Calculated properties

1. tetragonal Pd2NiFe2Mn2 (I4mm): PBEsol (remark: doubtful: the cell and its end members may not have kept one structure) formation energy referenced to the Imm2 phases of Mn2Fe2Pd3 and Mn2Fe2Ni3 31.80 meV atom⁻¹